DFT results

rhombohedral AlTiO3 in R3c | DFT (LDA) | density of states within about 0.2 eV of the Fermi energy 0.512 states/eV per atom | spin polarisation in the vicinity of the Fermi level 83.63 % | highest spin moment of any atom 0.856 μ_B
trigonal InCuAg2 in P3m1, (0001) biaxial strain, ε = +1.5% | DFT-PBEsol (remark: doubtful: the k-mesh, or the interpolation on it, may be too coarse) | density of states within about 0.2 eV of the Fermi energy 0.310 states/eV per atom
tetragonal Co2Fe3 in I4/mmm, (001) biaxial strain, ε = +1.5% | DFT-PBE | density of states within about 0.2 eV of the Fermi energy 0.604 states/eV per atom | spin polarisation in the vicinity of the Fermi level -53.71 % | highest spin moment of any atom 2.799 μ_B
tetragonal VHfN2 in P4/mmm, -3.6% uniaxial deformation along [100], cell otherwise fixed | DFT-PBE (remark: not the ground state) | density of states within about 0.2 eV of the Fermi energy 0.675 states/eV per atom | average band velocity magnitude at EF 3.926 10⁵ m/s | spin polarisation in the vicinity of the Fermi level 44.21 % | highest spin moment of any atom 1.153 μ_B | uniaxial stress σ (positive in tension) -18.22 GPa
hexagonal Pt5Sr in P6/mmm | DFT-r2SCAN | density of states within about 0.2 eV of the Fermi energy 0.536 states/eV per atom
orthorhombic Ni2Pd in Immm, +2% biaxial strain parallel to (010), zero out-of-plane strain | DFT-PBEsol | density of states within about 0.2 eV of the Fermi energy 1.700 states/eV per atom | spin polarisation in the vicinity of the Fermi level -81.75 % | highest spin moment of any atom 0.724 μ_B | total energy per atom referenced to zero strain 12.51 meV/atom | half-trace of the in-plane stress tensor (compression negative) 8.091 GPa
VWS4 in P-6m2 | DFT-PBE | density of states within about 0.2 eV of the Fermi energy 0.259 states/eV per atom | spin polarisation in the vicinity of the Fermi level -43.49 % | highest spin moment of any atom 0.940 μ_B
cubic Pd6FeMn in Fm-3m, (001) biaxial strain, ε = -1.5% | DFT-PBE | density of states within about 0.2 eV of the Fermi energy 0.753 states/eV per atom | highest spin moment of any atom 3.735 μ_B
rhombohedral In4C2Sn in R3m | DFT (LDA) | density of states within about 0.2 eV of the Fermi energy 0.299 states/eV per atom
TiTaW6 in Pmmm | DFT-PBEsol | density of states within about 0.2 eV of the Fermi energy 0.492 states/eV per atom
tetragonal BiAlSr2O6 in P4/mmm, lattice parameters set to Sr2ScBiO6 values | LAK (remark: doubtful) | density of states within about 0.2 eV of the Fermi energy 0.105 states/eV per atom
monoclinic Cu2NiCo3 in Cm, +2% [010] uniaxial strain | DFT-PBE | density of states within about 0.2 eV of the Fermi energy 1.003 states/eV per atom | spin polarisation in the vicinity of the Fermi level -65.98 % | highest spin moment of any atom 1.686 μ_B | total energy per atom referenced to zero strain 2.519 meV/atom | uniaxial stress σ (positive in tension) 3.720 GPa